Simulation summary

Co<sub>3</sub>Al<sub>2</sub>Ge<sub>2</sub> [Immm, no. 71] was studied in r2SCAN, where its shear modulus equals 92 GPa and its Young's modulus equals 231 GPa.
Within r²SCAN+rVV10, CoC<sub>6</sub>H<sub>2</sub>O<sub>4</sub>N<sub>2</sub>·4H<sub>2</sub>O [P-1, no. 2] is found to have a magnetic moment of 0.00 μB per atom.
Within r2SCAN, the (101) surface of strontium selenate [I4<sub>1</sub>/a, no. 88] is found to have a surface energy of 0.63 J/m².
Th<sub>3</sub>AuC [Cmcm, no. 63] was studied in r2SCAN, where its formation energy equals -0.51 eV per atom.